{"compound": "USbS(100) slab", "space_group": "P4/nmm", "system": "6.0 Å thick", "method": "PBEsol", "net magnetic moment μ [μB per atom]": 0.75}